First-principles data

clean Si(001)-(2×1) surface, gain peak (mostly the symmetric Ge-H stretch of GeH2 bonded to two Ge) in the infrared difference spectrum (after less before, reacting groups only, field normal to the surface, 20 cm-1 line width) of the step Ge2H6(g) → Ge2H5* + H* (at the two atoms of one dimer (bare Si and bare Ge)), 2.4 nm² cell / r2SCAN+rVV10 (remark: the product may have lower forms) / harmonic wavenumber 2106 cm-1
low-cristobalite SiO2(101) (single-silanol coverage: 4.9 nm⁻²), band of the C-C stretch of CH bonded to two C and Hf (mixed with the bend of CH bonded to two C and Hf; the higher in wavenumber of 2 such; 4 modes per cell) at the reacting site after the step O-H* + HfCp2Cl2 → O-Hf(C5H5)2Cl* + HCl, 1.6 nm² cell / GGA-PBEsol (remark: such values missed their lab check in r2SCAN+rVV10; the product may have lower forms) / harmonic wavenumber (intensity-weighted mean) 1378 cm-1
HfO2 (Pca21), Sc on Hf's site next to interstitial H, charge 0, C1 symmetry, local vibrational mode: the highest of 3, mainly a stretch of O-H / HSE06 at r2SCAN's lattice / harmonic wavenumber 3694 cm-1
clean Ru(0001), band of the torsion of CH3 bonded to three Ru (one mode per cell) at the reacting site after the step NMe2* → NMe* + CH3* (earlier: NMe2 is adsorbed alone), 1.0 nm² cell / GGA-PBEsol (remark: such values missed their lab check in r2SCAN+rVV10; the product may have lower forms) / harmonic wavenumber 503 cm-1
β-Si3N4(0001) with 6.0 NH2/nm² and 6.0 NH/nm², band of the antisymmetric Si-C stretch of CH3 bonded to Si (mixed with the rock of CH3 bonded to Si; skeletal bend at Si bonded to two C and two N; the higher in wavenumber of 2 such; one mode per cell) at the reacting site after the step N-H* + SiMe3(NMe2) → N-SiMe2(NMe2)* + CH4, 1.5 nm² cell / r2SCAN+rVV10 (remark: such values missed their lab check in r2SCAN+rVV10; the product may have lower forms) / harmonic wavenumber 785 cm-1 / harmonic wavenumber with D in place of H 695 cm-1